compound  space group  system  functional  result
HfRu₂IrO₈  Pmmm  +1.5% (100) biaxial strain  DFT (PBE)  average volume per atom 11.5 Å³/atom
CdSnO₂  P4/nmm  constrained to the MgSnO₂ lattice  PBE+D3(BJ)  mean NN distance 2.204 Å; ⟨d⟩ from the Cd site to its 4 NNs 2.194 Å
lead selenide  -  freestanding sheet  DFT (PBE)  CBM depth below vacuum 3.13 eV
K₃SbTe₄  R3c  -  DFT (PBE)  average volume per atom 40.7 Å³/atom